Computed values

Task: estimate the r2SCAN-D4/SMD//B3LYP-D4 with 12 explicit outer waters result for the reaction [Zr(H3SiO4)(OH)(H2O)6]²⁺ + H4SiO4 ⇌ [Zr(H3SiO4)2(H2O)6]²⁺ + H2O in aqueous solution (ligand, in any protonation state: silicate) (remark: not checked against measurements, and ωB97M-V/SMD's mean absolute error on binding constants is 2.5 log units).
Answer: log10(K_eq) at T = 25 °C 1.2

Q: What does LAK ΔSCF on r2SCAN geometries give for an O atom (neighbours Zn at 1.97 Å (which has 4 O), Zn at 2.00 Å (4 O), Zn at 2.03 Å (4 O), Zn at 2.15 Å (4 O); 2.53 Å from the defect) at an O vacancy (charge +2; the missing O was bonded to 4 Zn; nearest metals Zn at 2.2 Å, Zn at 2.4 Å, Zn at 2.5 Å, Zn at 2.8 Å and Zn at 3.5 Å) in amorphous indium-zinc oxide (1:3 In:Zn) (remark: not checked against measurements; a learned potential made the glass; without the cell's charged background, about 0.2 eV higher per unit of positive charge)?
A: The O 1s chemical shift in binding energy, referenced to the average of all O sites in the defect-free film is 0.60 eV.

Q: What does RPBE//rev-vdW-DF2 give for the reaction CoO(Cp)* → Co(Cp)* + O* on Co(0001)?
A: The activation energy (E_a) relative to the adsorbed reactant state is 0.46 eV.

Task: estimate the harmonic transition-state theory on optB88-vdW//rev-vdW-DF2 result for the reaction Si3H8* → SiH3SiH2* + SiH3* on Si-terminated tetragonal MoSi2(112) precovered with 3.6 (Cp) per nm² (1.65 nm² cell) (remark: the same calculation in rev-vdW-DF2 missed its lab check on clean surfaces' barriers; the barrier may be too high, as the path starts above the reactants' lowest state; the layer rearranges into a higher form than its reference, and a lower one may exist; the search may have missed a lower arrangement of the layer).
Answer: log10(k_f/s⁻¹) at 200 °C -6.9, log10(k_f/s⁻¹) at 300 °C -3.8, log10(k_f/s⁻¹) at 400 °C -1.5 and base-10 logarithm of the reaction probability per incident gas molecule at 300 °C, if not blocked by the layer -16.1

Task: estimate the r²SCAN result for orthorhombic TiSi2 (titanium disilicide) (Cmcm) (C49 structure, axes a < c < b, in shear on (001) along [100], other stresses relaxed) (remark: not checked against measurements; in r2SCAN an instability sets in before the peak).
Answer: γ_eng at τ_peak 21 %

Q: What does harmonic transition-state theory on r2SCAN+rVV10//rev-vdW-DF2 give for the reaction Pt(CH2CHCH2)2* → Pt(CH2CHCH2)* + CH2CHCH2* on Si-terminated PtSi(011) (axes b < a < c) precovered with 5.7 I per nm² (1.58 nm² cell) (remark: the same calculation in rev-vdW-DF2 missed its lab check on clean surfaces' barriers; the layer rearranges into a higher form than its reference, and a lower one may exist; may be too fast, as any rise to the separated fragments isn't counted)?
A: The base-10 logarithm of the reaction probability per incident gas molecule at 300 °C, if not blocked by the layer is -1.6.

Q: What does GGA-PBEsol give for W solute atom in the Σ7 (321)/[-111] symmetric tilt GB in face-centred cubic Ir (one solute atom per 0.83 nm²) (remark: only its sign in r2SCAN was checked against measurements)?
A: The Rice-Wang change in cleavage work per impurity atom (negative when embrittling), impurity at its minimum-energy site on either cleaved surface is -0.27 eV.

Q: What does r²SCAN give for a N_O center in anatase titanium(IV) oxide (I4_1/amd) (net spin 1 μB at charge +6 and 0 μB at charge +5, in a metastable form at charge +6) (remark: it has rearranged away from the named sites; one charge is never the lowest (negative U); an unsure charge correction; one charge would lose its carrier to a band; such values missed their lab check)?
A: The relaxation energy in charge state +6, from the equilibrium geometry of charge state +5 is 0.35 eV, the Huang-Rhys parameter for charge state +6, from the relaxed geometry of charge state +5 is 5.6, the energy of the effective phonon mode at charge +6, 1D configuration coordinate for the +6/+5 transition is 34 meV, the relaxation energy in charge state +5, from the equilibrium geometry of charge state +6 is 1.10 eV, the Huang-Rhys parameter for charge state +5, from the relaxed geometry of charge state +6 is 21 and the energy of the effective phonon mode at charge +5, 1D configuration coordinate for the +6/+5 transition is 47 meV.

Q: What does PBEsol on HSE06 geometries give for Ga on Zr's site next to Hf on Zr's site in monoclinic ZrO2 (P21/c) (charge 0, spin 1/2, about C1 symmetry, nucleus: Hf with 7 O at 2.04 to 2.27 Å, part of the defect, 5.76 Å from the atom with the most spin) (remark: a lower, rearranged state exists; the isotropic part lacks core polarization)?
A: The Hf-177 isotropic HFCC is -0.52 MHz and the dipolar ¹⁷⁷Hf hyperfine coupling constant T (A∥ = a_iso + 2T) is 0.00 MHz.

Task: estimate the DD-r2SCAN result for a K_Al center in wurtzite aluminium nitride (net spin 1 μB at charge -1 and 0 μB at charge -2) (remark: such values missed their lab check).
Answer: PL band width W(0 K) for electron capture by the -1 state 0.55 eV and emission FWHM at 0 K for hole capture in charge state -2 0.51 eV

Task: estimate the B3LYP-D4/C-PCM result for the second transition state in the aqueous cleavage of the Si-Si bond of SiH2(SiH3)-SiH3 (a cluster model of silicon) by OH⁻ (1 further explicit water, etchant at 1 mol/L, associative path; at this point: Si-Si breaks).
Answer: silicon–silicon separation along the bond to the leaving group 2.889 Å and imaginary frequency magnitude 159 cm⁻¹

Task: estimate the r2SCAN+rVV10 result for the removal of one surface atom as NiO(g) on initially bare NiSi(010), in the setting Pnma, whose b is the shortest axis, after adsorbing 28.3 O per nm² (1.13 nm² cell) (remark: not checked against measurements; a rebuilt layer, which a real surface needn't reach; an upper bound; r2SCAN+rVV10's magnetism here may be an artefact; the starting surface has a lower form).
Answer: removal energy at the easiest site found, with any ligands taken from the surface 7.71 eV

Q: What does r2SCAN on HSE06 geometries give for a S_C-Be_Si pair in 4H-carborundum (4H polytype, charge +1, spin 1/2, on the hexagonal site of Si and the quasi-cubic site of C, about C1 symmetry, nucleus: Si with 4 C at 1.87 to 1.90 Å, 1.87 Å from the atom with the most spin) (remark: the isotropic part lacks core polarization)?
A: The isotropic hyperfine constant a(²⁹Si) is 22.6 MHz and the A_dip(²⁹Si) (A∥ = A_iso + 2A_dip) is -1.41 MHz.

Task: estimate the HSE06-D3(BJ)//r2SCAN+rVV10 result for the reaction N2H4(g) → N2H3* + H* (dissociative adsorption; N2H3 goes to the In atom and H to the N atom) at two bonded surface atoms (bare In and bare N) on clean InN(10-10) (1.61 nm² cell) (remark: not checked against measurements).
Answer: reactant adsorption energy (negative if bound) -1.81 eV and energy of reaction, from isolated reactants to product -2.81 eV

Q: What does HSE06 (partly with r2SCAN force constants) + T-matrix and Boltzmann transport give for interstitial Pt in diamond-cubic Ge (Fd-3m) (neutral, 1e20 defects/cm³) (remark: the same calculation in r2SCAN missed its lab check; from a small supercell, whose images affect the defect strongly; rough, as an atom is too loosely held to be harmonic)?
A: The avg. phonon-defect relaxation rate 1/τ_def (f = 0.5 THz) is 0.13 ns⁻¹, the avg. phonon-defect relaxation rate 1/τ_def (f = 1 THz) is 43 ns⁻¹, the avg. phonon-defect relaxation rate 1/τ_def (f = 1.5 THz) is 88 ns⁻¹, the avg. phonon-defect relaxation rate 1/τ_def (f = 2 THz) is 48 ns⁻¹, the avg. phonon-defect relaxation rate 1/τ_def (f = 3 THz) is 88 ns⁻¹ and the avg. phonon-defect relaxation rate 1/τ_def (f = 4 THz) is 46 ns⁻¹.

Q: What does HSE06 (relaxed in HSE06) give for self-trapped holes (a peroxide at charge +2) in amorphous Ga-Zn oxide (Ga:Zn = 1:5) (on atoms within a few Å of an O site at the top of the valence band, originally bonded to Ga at 1.89 Å, Zn at 2.02 Å, Zn at 2.08 Å, Zn at 2.16 Å, Fermi level at the conduction band minimum, against the perfect film) (remark: a learned potential made the glass; not checked against measurements, and a related check on crystals missed; one site in one model; includes a lasting rearrangement of the glass; a lower form of another sort isn't counted)?
A: The defect formation energy E^f[X^q] for q = +1 is 2.44 eV.

Task: estimate the HSE06 ΔSCF on r2SCAN+rVV10 geometries result for a C atom (in C5H5; bonded to 2 C, and to Si of the surface) of reacted MgCp2 (turned into C10H10ClMg (with Cl from the slab, on Cl and Si)) on (2×1)-reconstructed Si0.5Ge0.5(100) with each dimer atom capped by a single Cl (coverage 0.82 per nm²) (remark: not checked against measurements; one random arrangement of the alloy; other products may be lower; less sure, as electrons probably drifted into a level that the hole pulls down).
Answer: C 1s binding energy minus that of C bonded to H, 2 C and Mg in gaseous MgCp2 -0.63 eV

Task: estimate the r²SCAN result for the nearest metal to an H on metal at an O vacancy holding two H (charge 0) in amorphous indium-gallium oxide (3:1 In:Ga) (remark: such values missed their lab check; a learned potential made the glass).
Answer: ⁷¹Ga nuclear quadrupole coupling constant C_Q (mean absolute value, 9 sites with Ga in that position) 21.4 MHz, smallest magnitude of the ⁷¹Ga quadrupole coupling constant C_Q over 9 sites where the metal is Ga 12.4 MHz, maximum magnitude of C_Q(⁷¹Ga) over 9 such Ga sites 34.0 MHz, 1σ variability of the ⁷¹Ga QCC magnitude (C_Q) among 9 Ga sites 8.1 MHz, mean magnitude of the ⁷¹Ga quadrupole coupling constant C_Q over the 6 sites bonded to 3 O and 1 H 19.8 MHz and mean magnitude of the ⁷¹Ga quadrupole coupling constant C_Q over the 3 sites bonded to 4 O and 1 H 24.7 MHz

Task: estimate the r²SCAN result for Be on B's site next to interstitial H in cubic BAs (F-43m) (in its lowest form at each charge) (remark: the pair may not be bound; not checked against measurements).
Answer: lowest principal value of the force dipole tensor at defect charge q = -2, Fermi level at the top of the valence band (positive when it dilates the crystal) 7.6 eV, intermediate principal value of the elastic dipole tensor (positive = expansive) for charge state -2, Fermi level at the VBM 8.8 eV and highest elastic dipole principal value for the defect with charge -2, Fermi level at the top of the valence band (expansion positive) 15.4 eV

Q: What does r²SCAN give for a Sb_Zn center in rhombohedral ZnInGaO4 (IGZO) (R3m) (ordered model, charge +2, 1 unpaired electron)?
A: The Sb displacement from the ideal lattice site is 0.05 Å.

Q: What does binary-encounter-Bethe (BEB) theory on Hartree-Fock orbitals with an ωB97M-V threshold give for gaseous Ni(EtCp) (name: (ethylcyclopentadienyl)nickel) (remark: not checked against measurements)?
A: The electron collisional ionisation rate coefficient in a Maxwellian plasma with kT_e = 2 eV is 1.2e-15 m³/s and the electron collisional ionisation rate coefficient in a Maxwellian plasma with kT_e = 3 eV is 6.1e-15 m³/s.

Q: What does LC-ωPBE-D3(BJ)/SMD//B3LYP-D4 give for the aqueous cleavage of the Si-Si bond of SiH(OH)-SiH2 in the ring SiH(OH)(SiH2)5 (a cluster model of amorphous silicon) by F⁻ (3 further explicit waters, etchant at 1 mol/L, associative path) (remark: this method missed its lab check)?
A: The G_rel of the reactant complex (RC) at 25 °C, with the infinitely separated reactants set to zero is 20.6 kJ/mol, the G(TS1) − G(separated reactants) for Si–F formation at 25 °C is 48.6 kJ/mol, the free-energy difference at 25 °C (first intermediate, an adduct, minus separated reactants) is 40.4 kJ/mol, the free energy of intermediate 2, with the bond cleaved and a new group on the centre, relative to the isolated reactants at 25 °C is 62.3 kJ/mol, the ΔG(TS3, H transfer) vs. separated reactants at 25 °C is 61.7 kJ/mol and the ΔG of the product complex vs. separated reactants (25 °C) is -35.1 kJ/mol.

Task: estimate the r2SCAN+rVV10 result for the reaction O-Co(iPr-amd)* + HCOOH → O-Co(O2CH)* + HiPr-amd (co-reactant's ligand exchange; following O-H* + Co(iPr-amd)2 → O-Co(iPr-amd)* + HiPr-amd; the grafted Co is bonded to one O and one OH of the surface; iPr-amd = N,N'-diisopropylacetamidinato) on α-cristobalite SiO2(101) with 4.9 single silanols per nm² (1.63 nm² cell) (remark: the reference surface isn't in its lowest form; the reference surface relaxed to a lower form).
Answer: transition-state interatomic distance of the H–N bond made in the reaction 1.64 Å, transition-state interatomic distance of the Co–O bond made in the reaction 2.88 Å, TS bond length of the O–H bond that is cleaved 1.03 Å, R(Co-N) in the transition-state geometry, shorter of the two bonds broken 2.04 Å, transition-state interatomic distance of the Co–N bond broken in the reaction, larger of two values 2.06 Å and ν_i(TS), lower bound 53 cm⁻¹

Task: estimate the PBEsol ΔSCF on r2SCAN+rVV10 geometries result for a surface F atom (bonded to C of the adsorbate; 1.7 Å above the adsorbate-free surface's top heavy atom) beside reacted CH2 (turned into CH2F (with F from the slab, on Al)) on fluorinated α-Al2O3(0001), with 15.3 bridging F per nm² (coverage 0.73 per nm²) (remark: its lab check passed, but had no case like this; other products may be lower).
Answer: binding energy E_b of the fluorine 1s level with respect to the vacuum level of the surface without adsorbates (calibrated to one measured line) 691.71 eV

Task: estimate the LAK on r2SCAN geometries result for an O atom (bonded to 1 In and 2 Ga; 3.27 Å from the defect) at an O vacancy with one H 3.2 Å away (charge -1; as H on metal; the missing O was bonded to 3 Ga; the metals nearest to the vacant site are Ga at 1.6 Å, In at 1.8 Å, Ga at 2.1 Å, Ga at 3.1 Å and Ga at 3.4 Å) in amorphous In-Ga oxide (In:Ga = 1:5) (remark: such values missed their lab check; a learned potential made the glass; metals trap two of the electrons, and in HSE06 such forms are almost never as stable as charge +1).
Answer: ¹⁷O C_Q 4.49 MHz

Task: estimate the HSE06 on r2SCAN geometries result for a Ga atom (neighbours O at 1.79, 1.90, 1.91 and 1.94 Å; nearest metal Ga at 2.81 Å; 2.4 Å from the defect) at an O vacancy (charge +2; the missing O was bonded to 1 Ga and 2 Zn; nearest metals Zn at 1.8 Å, Ga at 2.4 Å, Zn at 2.5 Å, Zn at 2.7 Å and Ga at 2.8 Å) in a-In–Ga–Zn–O with cation ratio In:Ga:Zn = 1:3:6 (remark: such values missed their lab check; a learned potential made the glass; includes a lasting rearrangement of the glass; the sign means little, as η is near 1).
Answer: ⁷¹Ga quadrupole coupling C_Q (eQV_zz/h) 30.4 MHz and asymmetry parameter η of the electric field gradient tensor 0.99

Task: estimate the r2SCAN+rVV10 result for a near-interface Ge dangling bond with two Si and one Ge back-bonds at SiO2 on strain-relaxed Si0.5Ge0.5(001) (1.4 Å into the Si0.5Ge0.5 from interface 1, total charge 0, reaction: Ge• + H2O → Ge-OH + H) (remark: one path at one site in one model; the released atom ends up bonded, not free; more than one step, with one saddle converged; not checked against measurements).
Answer: energy barrier from the initial state to the transition state 1.57 eV and reverse energy barrier 0.84 eV

Q: What does r2SCAN+rVV10 give for a gain peak (mostly the antisymmetric deformation of CH3 bonded to N) in the infrared difference spectrum (after less before, reacting groups only, field normal to the surface, 20 cm-1 line width) of the step Hf(NMe2)4 → Hf(NMe2)3* + NMe2* on Al(111) (clean) (1.1 nm² cell) (remark: such values missed their lab check in r2SCAN+rVV10; the product may have lower forms)?
A: The ν̃_harm is 1479 cm⁻¹.

Q: What does HSE06 ΔSCF on r2SCAN geometries give for a Rh_i center in β-trisilicon tetranitride (P6_3/m) (charge -3, atom: N with 4 Si at 1.79 to 1.93 Å, 2.8 Å from the defect) (remark: such values missed their lab check; metastable, as the same atoms form a lower defect)?
A: The N 1s binding energy shift with respect to the corresponding site in the pristine bulk is -3.16 eV and the N 1s core-level binding energy shift relative to the average over N sites in the perfect crystal is -3.06 eV.

Q: What does r²SCAN give for cubic BP (boron monophosphide) (F-43m) (in tension along [111], other stresses relaxed)?
A: The transverse strain ε_⊥ orthogonal to [1-10] and the load under an applied tensile strain of 1% is -0.1 %, the transverse strain ε_⊥ orthogonal to [1-10] and the load under an applied tensile strain of 2.5% is -0.2 %, the transverse strain ε_⊥ orthogonal to [1-10] and the load under an applied tensile strain of 5% is -0.3 %, the transverse strain ε_⊥ orthogonal to [1-10] and the load under an applied tensile strain of 7.5% is -0.4 %, the transverse strain ε_⊥ orthogonal to [1-10] and the load under an applied tensile strain of 10% is -0.5 % and the transverse strain ε_⊥ orthogonal to [1-10] and the load under an applied tensile strain of 12.5% is -0.5 %.

Q: What does HSE06 ΔSCF on r2SCAN+rVV10 geometries give for a Cl atom (bonded to P) of intact adsorbed PCl3 on hydroxylated (-111) face of monoclinic-phase HfO2 bearing 2.3 terminal and 2.3 bridging OH groups per square nanometer (coverage 0.76 per nm²) (remark: its lab check passed, but had no case like this; at best metastable, as a reacted form is lower)?
A: The binding energy E_b of the chlorine 2p3/2 level with respect to the vacuum level of the surface without adsorbates (calibrated to one measured line) is 205.30 eV.

Task: estimate the rev-vdW-DF2 result for MoCp2Cl2 adsorbed on Mo(110) precovered with 11.4 Si per nm² (1.75 nm² cell) (remark: this method missed its lab check on clean surfaces; the surface itself rearranges).
Answer: chemisorption or physisorption energy (negative if bound) -1.17 eV